r²SCAN and HSE06 run on tetragonal Ag₂MnGeS₄ (I-4, No. 82) finished: elastic constant (C16) = -0.1 GPa